DFT results

GGA-PBE gives hexagonal ordered PbSi$_{1.5}$Ge$_{0.5}$ (space group No. 187) a calculated density of 5.721 g/cm³, a mean distance to the closest neighbouring atom of 2.519 angstrom, an a-axis lattice constant of 4.249 angstrom, a lattice parameter c of 21.21 angstrom, an average distance from Ge to its 4 nearest neighbors of 2.529 angstrom and an average distance from Si to its 4 nearest neighbors of 2.594 angstrom.